{"compound": "ferroelectric o-phase (Pca21) Hf₀.₅Zr₀.₅O₂ (001) layer between two grounded Ti-terminated TiN (111) contacts", "system": "8 cation planes thick, ordered alloy, rock-salt TiN strained to fit the film, abrupt single-domain model, polarization counted from cubic fluorite, with Hf in place of all the outermost cations at its top interface, polarized away from the top interface", "method": "r2SCAN+rVV10", "remark": "the same calculation in HSE06 missed its lab check; the film became distorted at an interface", "electron SBH at the interface on the tail side of the polarization vector [eV]": 0.84, "electron Schottky barrier height with polarization pointing toward the interface [eV]": 0.39, "hole Schottky barrier height with polarization pointing away from the interface [eV]": 3.75, "p-type SBH (polarization into the interface) [eV]": 4.19}
{"compound": "atomic N adsorbed on AlN(0001), with three F for every four top Al atoms", "system": "coverage 1.00 per nm²", "method": "ωB97M-V//r2SCAN+rVV10", "remark": "not checked against measurements; the slab has an unscreened polarization field; a bond of the surface opens", "E_slab+ads − E_slab − E_ads,free [eV]": -2.36, "energy of adsorption from half an isolated N₂ molecule [eV]": 2.64}
{"compound": "hydroxylated anatase TiO₂(001) slab with 4.7 terminally bound OH per nm² of surface", "system": "surface O atom (bonded to Ti, and to Si of the adsorbate; accepting an H bond from O; 0.1 Å above the adsorbate-free surface's top heavy atom) beside the adsorbed product of the step O-H* + SiH2(NEt2)2 → O-SiH2(NEt2)* + HNEt2, areal coverage of 0.78 per square nanometer", "method": "r2SCAN ΔSCF on r2SCAN+rVV10 geometries", "remark": "its lab check passed, but had no case like this; the real surface's full reconstruction is left out; the product may have lower forms", "O 1s core-level binding energy (CLBE, from the surface's pre-adsorption vacuum level, aligned to one measured peak) [eV]": 536.28, "O 1s BE shift from the substrate signal [eV]": 0.63, "O 1s core-level shift excluding final-state screening, relative to the same line of the substrate [eV]": -0.18, "ΔBE_final(O 1s) vs. substrate peak [eV]": 0.81}
{"compound": "gaseous TiCl4(OH2)", "system": "name: aquatetrachlorotitanium", "method": "binary-encounter-Bethe (BEB) theory on G0W0 levels//ωB97X-D3(BJ)", "remark": "not checked against measurements", "ionization rate constant Kiz for Maxwellian electrons at Te = 2 eV [m³/s]": 3.4e-16, "ionization rate constant Kiz for Maxwellian electrons at Te = 3 eV [m³/s]": 3.4e-15, "ionization rate constant Kiz for Maxwellian electrons at Te = 5 eV [m³/s]": 2.5e-14, "ionization rate constant Kiz for Maxwellian electrons at Te = 10 eV [m³/s]": 1.4e-13}
{"compound": "amorphous ternary oxide containing indium and gallium in a mole ratio of 3 to 1", "system": "O atom (bonded to 2 In and 1 Ga; 3.10 Å from the defect) at an O vacancy holding one H (charge +1; as H on metal; the missing O was bonded to 3 In; nearest metals In at 2.2 Å, In at 2.5 Å, In at 2.6 Å, In at 2.8 Å and Ga at 3.0 Å)", "method": "HSE06 on r2SCAN geometries", "remark": "such values missed their lab check; a learned potential made the glass", "¹⁷O NMR quadrupolar coupling parameter C_Q [MHz]": 6.38}
{"compound": "Al₂O₃-covered, arsenic-terminated GaAs(001)", "system": "Al atom (bonded to 4 O at 1.79 to 1.91 Å and 1 Cl at 2.32 Å; bonded to the added Cl; 2.1 Å into the amorphous Al2O3 from the interface) at an As dangling bond (backed by two Ga) with added Cl (charge 0; 0.5 Å into the GaAs from the interface) in a stack", "method": "HSE06 ΔSCF", "remark": "atoms' shifts narrowly missed their lab check; one small model of the interface; the passivant doesn't stay bonded at the defect; the defect has rebonded away from its first site; the frozen core made Al's shifts 12% off in test molecules", "Al 2p core-level shift relative to the same atom in the defect-free structure [eV]": -0.27}
{"compound": "amorphous silicon oxycarbide with 9% C and no H (modelled as Si42C10O64)", "system": "reaction Si-C + H2S → Si-SH + H-C of one molecule with one Si-C bond, mean over 3 typical bonds", "method": "PBE0-D3(BJ) on r2SCAN+rVV10 geometries", "remark": "the same calculation in r2SCAN+rVV10 missed its lab check on reaction energies; the glass is a bond-switching model; many such bonds gave no path", "E(product) − E(empty glass) − E(free molecule) [eV]": 1.03}
{"compound": "amorphous ternary oxide containing indium and zinc in a mole ratio of 5 to 1", "system": "In atom (bonded to 6 O at 2.12 to 2.40 Å), undefected host, quenched structure no. 7", "method": "r2SCAN with semicore states", "remark": "such values missed their lab check, which had only other elements; a learned potential made the glass; the sign means little, as η is near 1", "¹¹⁵In NQCC (C_Q) [MHz]": 246}
{"compound": "the aqueous oxidation of the Ge-Ge bond of Ge(OH)2F-GeH3 (a cluster model of germanium) by H2O2", "system": "3 further explicit waters, etchant at 1 mol/L, multistep oxidation", "method": "LC-ωPBE-D3(BJ)/SMD//B3LYP-D4", "remark": "this method missed its lab check; in ωB97M-V/SMD it lies below a neighboring minimum, so is no barrier from that side", "Gibbs free energy of the first transition state (Ge-O bond formation and H transfer) relative to the separated reactants at 25 °C [kJ mol⁻¹]": 50.0}
{"compound": "monoclinic HfO₂", "system": "Ag at the Hf position, charge 0, spin 1/2, about C1 symmetry, nucleus: O with 2 Hf at 2.07 to 2.10 Å and 1 O at 2.36 Å, with the most spin", "method": "r2SCAN on HSE06 geometries", "remark": "in a test radical the isotropic part was over 25% off the all-electron value", "¹⁷O Fermi contact term [MHz]": -88.2, "anisotropic part b of the ¹⁷O hyperfine interaction (A∥ = a_iso + 2b) [MHz]": -111}
{"compound": "MgZnSe2", "space_group": "P-4m2", "system": "Ge on Zn's site, an ordered alloy", "method": "DD-RSH-CAM", "remark": "a charge may not be stable", "double donor level (2+/1+) above Ev [eV]": 1.79, "double donor level (2+/1+) below Ec [eV]": 1.96, "donor level (1+/0) above Ev [eV]": 1.99, "donor level (1+/0) below Ec [eV]": 1.76}
{"compound": "BHF adsorbed on the Ir(100) surface", "method": "r2SCAN+rVV10//rev-vdW-DF2", "remark": "the same calculation in rev-vdW-DF2 missed its lab check; some starts fell apart, so it may be short-lived", "ΔEf (vs. BH₃(g), HF(g), H₂(g)) [eV]": -2.79}
{"compound": "V_O + 2H defect close to the HfSiO₄/Si(001) interface", "system": "0.4 Å into amorphous HfSiO₄ from interface 1, the upper Si(001) face against HfSiO₄", "method": "HSE", "remark": "one site in one model; the passivant doesn't stay bonded at the defect", "total spin magnetic moment (q = 0) [μ_B]": 0.00}
{"compound": "bare α-Al2O3(1-102)", "system": "ordered monolayer of the phosphonic acid C4H11O3P (R-PO(OH)2 → RPO3H* + H*, R = butyl, H* on a surface anion)", "method": "rev-vdW-DF2", "remark": "this kind of calculation missed its lab check; at one density or more, protons moved, so the layer isn't quite the equation's product", "optimal packing density in terms of energy per molecule, comparing 2.74 and 4.11 [molecules/nm²]": 2.74}
{"compound": "clean p(2×2)-reconstructed Si(100) surface with asymmetric (buckled) dimers after uptake of 3.4 I atoms/nm²", "system": "removal of one surface atom as SiI(g), 1.18 nm² surface cell", "method": "HSE06//r2SCAN+rVV10", "remark": "not checked against measurements; an upper bound", "removal energy at the easiest site found, with any ligands taken from the surface [eV]": 5.75}
{"compound": "gas-phase dissociative ionization e⁻ + W(CO)4(NCMe) → W(CO)3(NCMe) + CO⁺ + 2 e⁻", "system": "NCMe: acetonitrile", "method": "r2SCAN-D4//ωB97X-D3(BJ)", "remark": "not checked against measurements", "0 K thermochemical threshold energy [eV]": 15.86}
{"compound": "(101)-oriented α-cristobalite SiO₂ with surface concentrations of 2.4 × 10¹⁴ OSi(CH3)3/cm² and 2.4 × 10¹⁴ OH/cm²", "system": "Br atom (bonded to Ti; one of 4 alike) of intact adsorbed TiBr4, areal coverage of 0.61 per square nanometer", "method": "r2SCAN ΔSCF on r2SCAN+rVV10 geometries", "remark": "its lab check passed, but had no case like this; one of several forms of this termination", "Br 3d5/2 core-level binding energy (CLBE, from the surface's pre-adsorption vacuum level, aligned to one measured peak) [eV]": 74.11}
{"compound": "amorphous ternary oxide containing gallium and zinc in a mole ratio of 1 to 1", "system": "O atom (bonded to 1 Ga and 3 Zn at 1.85 to 2.11 Å), undefected host, quenched structure no. 5", "method": "r2SCAN with semicore states", "remark": "such values missed their lab check; a learned potential made the glass", "¹⁷O NMR quadrupolar coupling parameter C_Q [MHz]": 2.60}
{"compound": "amorphous In-Ga-Zn-O (In:Ga:Zn = 1:4:1)", "system": "Ga atom (bonded to 4 O; 2.85 Å from the defect) at interstitial H (charge +1; as a hydroxyl; nearest metals Ga at 2.4 Å, In at 2.8 Å, Ga at 2.8 Å, Ga at 3.0 Å and In at 3.1 Å)", "method": "r²SCAN", "remark": "not checked against measurements; a learned potential made the glass; without the cell's charged background, about 0.2 eV higher per unit of positive charge; with the core hole its sign may differ", "initial-state Ga 1s binding energy relative to the average for gallium in the defect-free film [eV]": 0.22, "initial-state chemical shift of the Ga 1s XPS binding energy from the same atom's defect-free value [eV]": 0.16}
{"compound": "the gas-phase oxidative addition Pt(CH2CHCH2)2 + CH3CH2I → Pt(CH2CHCH2)2(C2H5)I", "method": "transition-state theory with Eckart tunneling on ωB97M-V//ωB97X-D3(BJ)", "remark": "this method missed its lab check on rates; may be far slower at low pressure; backside and radical paths weren't searched", "log₁₀ of the second-order rate constant (cm³ molecule⁻¹ s⁻¹) in the infinite-pressure limit at 100 °C": -32.9, "log₁₀ of the second-order rate constant (cm³ molecule⁻¹ s⁻¹) in the infinite-pressure limit at 200 °C": -29.0, "log₁₀ of the second-order rate constant (cm³ molecule⁻¹ s⁻¹) in the infinite-pressure limit at 300 °C": -26.5, "log₁₀ of the second-order rate constant (cm³ molecule⁻¹ s⁻¹) in the infinite-pressure limit at 400 °C": -24.7}
{"compound": "amorphous-phase TeO₂", "system": "reaction Te-O + H2O → Te-OH + H-O of one molecule with one Te-O bond, one representative site, d(Te–O) = 1.86 Å, ∠Te–O–Te = 156°, attacked Te bound to 4 O, leaving O to 2 Te", "method": "rev-vdW-DF2 on r2SCAN+rVV10 geometries", "remark": "not checked against measurements; a learned potential made the glass", "pre-reactive complex energy relative to the separated reactants (free molecule and empty glass) [eV]": -0.32}
{"compound": "bare β-Si3N4(0001)", "system": "C atom (in C5HF6O2; bonded to O and 2 C, and to N of the surface; one of 2 alike) of reacted hexafluoroacetylacetone (enol) (split into C5HF6O2 (on N and Si) and H (on N)), coverage 0.67 per nm²", "method": "PBEsol ΔSCF on r2SCAN+rVV10 geometries", "remark": "not checked against measurements; the surface is metastable, as it has a lower form; other products may be lower", "core-level C 1s binding-energy shift (relative to C bonded to O and 2 C in gaseous Hhfac, a mean over 2 such atoms) [eV]": -0.62}
{"compound": "amorphous In-Ga oxide (In:Ga = 2:1)", "system": "O atom (bonded to 2 In and 2 Ga; 2.29 Å from the defect) at an O vacancy (charge +2; the missing O was bonded to 1 In and 2 Ga; nearest metals Ga at 2.1 Å, In at 2.2 Å, Ga at 2.6 Å, Ga at 2.8 Å and In at 3.6 Å)", "method": "LAK on r2SCAN geometries", "remark": "such values missed their lab check; a learned potential made the glass; includes a lasting rearrangement of the glass", "¹⁷O NMR quadrupolar coupling parameter C_Q [MHz]": -2.92}
{"compound": "reaction Ru(dmpd)2* → Ru(dmpd)* + dmpd* on Ru(10-15) precovered with 5.9 CO per nm²", "system": "1.69 nm² cell, dmpd: 2,4-dimethylpentadienyl", "method": "optB88-vdW//rev-vdW-DF2", "remark": "the same calculation in rev-vdW-DF2 missed its lab check on clean surfaces' barriers; a lower path may have been missed; any barrier to entering the layer is left out; DFT didn't follow the whole path", "TS energy vs. gas-phase reactant [eV]": -3.33}